Calculated properties

transition-state theory on rev-vdW-DF2//r²SCAN+rVV10 gives the reaction O-H* + MoO2Cl2 → O-MoO2Cl* + HCl at a full inhibitor layer of benzotriazole (bound by benzotriazole + OH* → C6H4N3* + H2O; 2.1 per nm²) on amorphous SiO₂ surface bearing 4.1 OH groups per nm² (1.45 nm² cell, gas at 10 Pa) (remark: not checked against measurements; one patch of a glass that a learned potential made; the slab has a lower form; with estimated vibrations) an E_a(from adsorbed state, 400 °C) in the Arrhenius rate law of 1.32 eV, a log10 of the rate constant from the adsorbed state in s⁻¹ at 400 °C of 3.4, a log10 of the reverse rate constant in s⁻¹ at 400 °C of 10.2, an Arrhenius desorption energy E_des of the gaseous product, T = 400 °C of 0.38 eV, a lg(k_des/s⁻¹) for gaseous product desorption, T = 400 °C of 12.3 and a log10 of the reactive sticking probability at 400 °C of -7.0. optB88-vdW//rev-vdW-DF2 gives the reaction Ru(EtCp)2(g) + 5/2 CH3OH(g) → Ru(s) + 7 C2H4(g) + 5/2 CO(g) (remark: this method missed its lab check, putting depositions too far uphill) a reaction energy without zero-point or thermal corrections of 5.80 eV, a reaction free energy at 200 °C with each gas at 1 bar of 0.42 eV, a reaction free energy at 300 °C with each gas at 1 bar of -0.57 eV and a reaction free energy at 400 °C with each gas at 1 bar of -1.54 eV. HSE06 on r²SCAN geometries gives an O atom (bonded to 1 In and 2 Ga; 3.44 Å from the defect) at an O vacancy holding one H (charge +1; as H on metal; the missing O was bonded to 1 Ga and 3 Zn; nearest metals Ga at 1.8 Å, Zn at 2.1 Å, Zn at 2.3 Å, Zn at 2.8 Å and Zn at 2.9 Å) in amorphous InGaZnO4 (cooled at 270 K/ps) (remark: such values missed their lab check; a learned potential made the glass) a NQCC C_Q for ¹⁷O of 4.62 MHz. r²SCAN+rVV10 predicts that the reaction O-H* + Ru(tmm)(CO)3 → O-Ru(CO)3(tmm·H)* (Ru(tmm)(CO)3 = tricarbonyl(trimethylenemethane)ruthenium) at a full inhibitor layer of trimethoxy(propyl)silane (bound by Si(nPr)(OMe)3 + H* → SiC5H13O2* + CH4O; 2.5 per nm²) on amorphous HfO₂ surface bearing 6.7 OH groups per nm² (1.19 nm² cell) (remark: not checked against measurements; from a constrained structure, not a true saddle; one patch of a glass that a learned potential made) has an apparent barrier (transition state vs. separated reactants) of 3.19 eV, an activation barrier from the adsorbed state of 3.73 eV and a ΔE_TS = E_TS(with inhibitor) − E_TS(without inhibitor), best site on each surface of 2.90 eV. r²SCAN with HSE06 band edges predicts that interstitial Ru in wurtzite GaN [P63mc] (remark: a lower state may be missing; a charge may not be stable) has a highest stable charge state of 3 e and a lower limit of the stable charge states of -1 e. r²SCAN on r²SCAN+rVV10 geometries predicts that an N atom (bonded to 2 C and Si) of intact adsorbed SiH3(NiPr2) on bare Si(100), with buckled dimers (p(2×2)) (coverage 0.85 per nm²) (remark: at best metastable, as a reacted form is lower) has a Q_Bader of N (ground state) of -1.54 e, a N Bader charge (core-hole state, incl. hole charge) of -1.34 e and a change in adsorbate Bader electron population from the ground state to the core-hole state (overestimates electron transfer) of 0.22.